DFT results

PBEsol predicts that MgCd2ZnSe4 in P3m1 has a computed band gap of 0.84 eV.

LDA gives MoWS2Te2 in P-6m2 (+1% uniaxial strain along [0001]) an energy relative to the unstrained cell of 0.264 meV/atom and a uniaxial stress, positive in tension of 0.506 GPa.

PET-OMAD-S (machine-learned potential) predicts that ordered Cd0.5Hg0.5Se in P3m1 (+2.4% uniaxial strain along [1-100], other dimensions held) has a lowest optical phonon at the zone centre (negative if imaginary) of 25.94 cm⁻¹.

PBE gives NiPdSi2 in Pmn2_1 (-3% biaxial strain in the (100) plane) a lattice constant a of 3.551 Å, a lattice constant b of 5.271 Å, a lattice constant c of 5.743 Å, a density of 6.838 g/cm³, a mean distance to the nearest neighbour of 2.345 Å and a shortest distance from Ni to its first shell of neighbours of 2.352 Å.

PET-OMAD-S (machine-learned potential) predicts that AlGaInScO6 in R3 (-1.5% biaxial strain in the (0001) plane) has an energy relative to the unstrained cell of 6.245 meV/atom and a mean in-plane stress, positive in tension of -6.491 GPa.

PET-OMAD-S (machine-learned potential) gives In4CdMgSe8 in F-43m a bulk modulus of 56 GPa.

HSE06 predicts that NbTaK2O6 in P4/mmm (+4.5% uniaxial strain along [100], other dimensions held) has a computed band gap of 2.80 eV. As measured, unstrained KTa0.5Nb0.5O3 (alloy) has a band gap of 3.6 eV.

MACE-MPA-0 (machine-learned potential) predicts that NbSiCSn in P3m1 has a formation energy of 0.41 eV per atom.